{"compound": "SiO2(101) (α-cristobalite, single SiOH: 4.9 nm⁻²)", "system": "C atom (in C16H41N4Nb; bonded to 2 H, N and C; C-N 1.46 Å, C-C 1.53 Å; one of 5 alike) of reacted Nb(NtBu)(NEt2)3 (turned into C16H41N4Nb (with H2 from the slab, on O)), adsorbate coverage of 0.61 per nm²", "method": "r2SCAN ΔSCF on r2SCAN+rVV10 geometries", "remark": "not checked against measurements; other products may be lower", "core-level C 1s binding-energy shift (relative to C bonded to 2 H, N and C in gaseous Nb(NtBu)(NEt2)3) [eV]": 0.76, "initial-state part of the C 1s shift (relative to C bonded to 2 H, N and C in gaseous Nb(NtBu)(NEt2)3) [eV]": 1.31, "final-state (screening) part of the C 1s shift (relative to C bonded to 2 H, N and C in gaseous Nb(NtBu)(NEt2)3) [eV]": -0.55}